Simulation summary

1. Tl6TeO6 (R-3, rhombohedral), +0.75% strain applied along the [1-100] axis: DFT-PBE (remark: doubtful) electron effective mass m* 0.47 m₀
2. KAgCl2 (potassium dichloroargentate) (P-3m1, trigonal), in the RbAgCl2 lattice: DFT-PBE electron effective mass m* 0.40 m₀
3. ordered Cd0.5Zn0.5S0.5Se0.5 (Pmm2, orthorhombic), ε_biax = +1.6% in the (001) plane: GLLB-SC electron effective mass m* 0.13 m₀
4. Cs2MnSe2 (Ibam): DFT-r2SCAN (remark: doubtful) electron effective mass m* 0.81 m₀
5. AgSO3 (silver dithionate) (P2_1/m, monoclinic): PBE+D3(BJ) electron effective mass m* 0.90 m₀
6. ordered W0.25Mo0.75O3, nanosheet, biaxial strain ε∥ = -2%: DFT (LDA) electron effective mass m* 0.38 m₀
7. SnPt2S6 (P-31m, trigonal), ε_biax = -1% in the (0001) plane: GLLB-SC (remark: doubtful) electron effective mass m* 0.76 m₀
8. K5SnAs3 (P2_1/c, monoclinic), ε_biax = +0.5% in the (001) plane: mBJ electron effective mass m* 0.39 m₀